Simulation summary

## Ti2Pb4Sb2O13 (Imm2), (100) in-plane biaxial strain of +1.5%, no out-of-plane cell relaxation
GGA-PBE results
energy difference ΔE with respect to the unstrained lattice: 4.798 meV/atom
average in-plane stress (σxx + σyy)/2 (tensile > 0): 3.873 GPa

## CsCl-type NiBe, biaxially strained by -1.6% in the (001) plane
GGA-PBEsol results
remark: doubtful
energy difference ΔE with respect to the unstrained lattice: 1.442 meV/atom

## SiGe7 (P-43m), +2% biaxial strain in the (110) plane
GGA-PBEsol results
energy difference ΔE with respect to the unstrained lattice: 8.700 meV/atom
average in-plane stress (σxx + σyy)/2 (tensile > 0): 2.954 GPa

## Ga2Ni9Nb (P4/mmm), (001) in-plane biaxial strain of +2%, no out-of-plane cell relaxation
PET-OMat-S (machine-learned potential) results
energy difference ΔE with respect to the unstrained lattice: 11.60 meV/atom
average in-plane stress (σxx + σyy)/2 (tensile > 0): 7.458 GPa

## AlGa3In2As6 (Cm), biaxially strained by +1% in the (001) plane
GGA-PBEsol results
energy difference ΔE with respect to the unstrained lattice: 1.698 meV/atom
average in-plane stress (σxx + σyy)/2 (tensile > 0): 1.104 GPa

## NaLiNb2O6 (R3), +1% biaxial strain in the (0001) plane
GGA-PBE results
energy difference ΔE with respect to the unstrained lattice: 1.086 meV/atom
average in-plane stress (σxx + σyy)/2 (tensile > 0): 1.779 GPa

## beta-MoSi2 (P6222), ε = +2.4% along [1-100], all other strain components zero
PET-OMAD-S (machine-learned potential) results
energy difference ΔE with respect to the unstrained lattice: 8.579 meV/atom
uniaxial stress σ (positive in tension): 8.318 GPa

## hexagonal diamond Si (P63/mmc), biaxially strained by -1% in the (10-10) plane
GGA-PBEsol results
energy difference ΔE with respect to the unstrained lattice: 2.735 meV/atom
average in-plane stress (σxx + σyy)/2 (tensile > 0): -2.191 GPa

## AlLiO2 (P41212), biaxially strained by +1.6% in the (001) plane
rigid-ion Morse (force field) results
energy difference ΔE with respect to the unstrained lattice: 1.777 meV/atom
average in-plane stress (σxx + σyy)/2 (tensile > 0): 1.830 GPa

## Fe3Y (R-3m), (0001) in-plane biaxial strain of -2.4%, no out-of-plane cell relaxation
SevenNet-l3i5 (machine-learned potential) results
energy difference ΔE with respect to the unstrained lattice: 12.90 meV/atom
average in-plane stress (σxx + σyy)/2 (tensile > 0): -5.841 GPa

## Laves phase Bi2K, biaxially strained by +1.2% in the (001) plane
r²SCAN results
remark: doubtful: the k-mesh, or the interpolation on it, may be too coarse
energy difference ΔE with respect to the unstrained lattice: -0.647 meV/atom
average in-plane stress (σxx + σyy)/2 (tensile > 0): 0.012 GPa

## tetragonal HgCu2I4, biaxially strained by +2.4% in the (100) plane
MACE-MPA-0 (machine-learned potential) results
energy difference ΔE with respect to the unstrained lattice: 2.343 meV/atom
average in-plane stress (σxx + σyy)/2 (tensile > 0): 0.434 GPa